Simulation summary

Q: What does transition-state theory on optB88-vdW//r²SCAN+rVV10 (no better than guessing on published processes) give for the initial uptake of HfCl4 after the inhibitor 3-hexyne (100 Pa; a layer with a one-molecule gap in each cell wherever it stays) on clean (0001) surface of cobalt in comparison with amorphous SiO2 bearing 4.1 OH per square nanometer (10 Pa precursor partial pressure) (remark: r2SCAN+rVV10 missed its lab check on sticking probabilities; first steps on ideal surfaces, not a film's selectivity; one patch of a glass that a learned potential made; the limits are for a further step that takes 1 s or no time; the slab has a lower form; this approach missed its lab check on selectivity; uptake on Co(0001) is rough)?
A: The lower limit of log_10[R_uptake(Co(0001))/R_uptake(SiO2)] at 150 °C is -9.1, the lower limit of log_10[R_uptake(Co(0001))/R_uptake(SiO2)] at 250 °C is -10.5, the lower limit of log_10[R_uptake(Co(0001))/R_uptake(SiO2)] at 350 °C is -11.4, the upper bound for the uptake rate on Co(0001) relative to that on SiO2, as log10, at 150 °C is 0.0, the upper bound for the uptake rate on Co(0001) relative to that on SiO2, as log10, at 250 °C is 0.0 and the upper bound for the uptake rate on Co(0001) relative to that on SiO2, as log10, at 350 °C is 0.0.

Q: What does r²SCAN on r²SCAN+rVV10 geometries give for a surface Hf atom (bonded to 4 F and 4 O; 2.2 Å below the adsorbate-free surface's top heavy atom) beside intact adsorbed RuO4 on surface-fluorinated (-111)-oriented monoclinic HfO2 (fluorine areal density 18.3 nm⁻²) (areal coverage of 0.76 per square nanometer) (remark: the surface is metastable, as it has a lower form; a bond of the surface opens)?
A: The ground-state QTAIM charge of Hf is 2.74 e and the final-state Bader charge of Hf, including the core-hole charge is 2.93 e.

Task: estimate the optB88-vdW//rev-vdW-DF2 result for the transformation of surface-bound Cp into surface-bound CHCHCHCHCH on Ru(10-11) (remark: the same calculation in rev-vdW-DF2 missed its lab check).
Answer: forward activation barrier from the adsorbed reactant 0.60 eV

Task: estimate the ωB97M-V with measured sublimation enthalpies result for the molybdenum film growth reaction Mo(C6H6)2(g) + 24 H2O(g) → Mo(s) + 12 CO2(g) + 30 H2(g) (remark: this method missed its lab check).
Answer: reaction enthalpy at 298 K 8.07 eV

Task: estimate the r²SCAN-D4//ωB97X-D3(BJ) result for cleavage of the Sb(NH2)2–NH2 bond in gas-phase Sb(NH2)3 (remark: not checked against measurements).
Answer: bond dissociation energy at 0 K 2.74 eV

Q: What does RPBE on rescaled rev-vdW-DF2 geometries give for F in place of one Si atom 4.2 Å below the Si-terminated TaSi2(10-12) surface (remark: the same calculation in rev-vdW-DF2 missed its lab check on pure metals)?
A: The formation energy of substitutional F on the Si site relative to HF(g) − 1/2 H2(g) and Si(s) is 3.38 eV.

Task: estimate the GGA-PBEsol result for antipolar orthorhombic (Pbca) Hf0.5Zr0.5O2 with Mo on 12.5% of the cation sites and compensating vacancies on 6.25% of the cation sites (stress-free, one quasi-random Zr14Hf12Mo4O64 cell) (remark: not checked against measurements).
Answer: total energy relative to the ferroelectric orthorhombic phase (Pca21) 2.3 meV per formula unit

Task: estimate the a collision-limit estimate on CCSD(T)//PBE0-D3(BJ) result for the gas-phase reaction Cr(CO)5(N2) → Cr(CO)4(N2) + CO (remark: not checked against measurements).
Answer: upper limit of log10 k∞ (k∞ in s⁻¹) at 200 °C 0.5, upper limit of log10 k∞ (k∞ in s⁻¹) at 300 °C 3.7 and upper limit of log10 k∞ (k∞ in s⁻¹) at 400 °C 5.9

Q: What does harmonic transition-state theory on rev-vdW-DF2 give for dissociation of adsorbed AlBrCl2 into adsorbed AlBrCl and an adsorbed Cl atom on Al-terminated γ-TiAl(110) (remark: this method missed its lab check on barriers)?
A: The decadic logarithm of the forward rate coefficient in s⁻¹ at 200 °C is 10.8, the decadic logarithm of the forward rate coefficient in s⁻¹ at 300 °C is 11.1, the decadic logarithm of the forward rate coefficient in s⁻¹ at 400 °C is 11.4, the common logarithm of the rate constant of the back reaction in s⁻¹ per site, at 300 °C and unit coverages is 11.7 and the log10 of the reaction probability per incident gas molecule at 300 °C is 0.0.

Q: What does rev-vdW-DF2//r²SCAN+rVV10 give for the reaction OH(surface) + HCl(g) → Cl(surface) + H2O(g) on rearranged form of amorphous SiO2 with OH, after replacing 1.4 OH per nm² by Cl (1.45 nm² cell) (remark: not checked against measurements; one patch of a glass that a learned potential made)?
A: The mean ΔE_rxn from zero up to this coverage is 0.17 eV and the mean ΔE_rxn from 0.7 nm⁻² up to this coverage is 0.17 eV.

Q: What does HSE give for O on P's site next to a vacancy of In in zinc-blende InP (space group F-43m) (in its lowest form at each charge)?
A: The formation energy relative to the unstrained crystal at -1.5% hydrostatic volume strain, charge -1, Fermi energy at the valence band edge is -192 meV, the formation energy relative to the unstrained crystal at +1.5% hydrostatic volume strain, charge -1, Fermi energy at the valence band edge is 164 meV, the formation energy relative to the unstrained crystal at -2% biaxial strain in the (001) plane, most stable orientation, defect charge -1, Fermi energy at the valence band edge is -386 meV, the formation energy relative to the unstrained crystal at +2% biaxial strain in the (001) plane, most stable orientation, defect charge -1, Fermi energy at the valence band edge is 17 meV, the ΔE_form (-1% strain, uniaxial stress ∥ [110], q = -1, E_F at VBM, most stable orientation) is -157 meV and the ΔE_form (+1% strain, uniaxial stress ∥ [110], q = -1, E_F at VBM, most stable orientation) is -16 meV.

Task: estimate the HSE06 on r²SCAN+rVV10 geometries result for a 4-layer stack of BN in Ab Ba Ab Ba stacking (stacking listed bottom to top, anions in uppercase) (remark: not checked against measurements).
Answer: change in average atomic-site electrostatic potential from layer 1 to layer 2 (numbered from the bottom up) 22.8 mV, change in average atomic-site electrostatic potential from layer 2 to layer 3 (numbered from the bottom up) -0.1 mV and change in average atomic-site electrostatic potential from layer 3 to layer 4 (numbered from the bottom up) -22.5 mV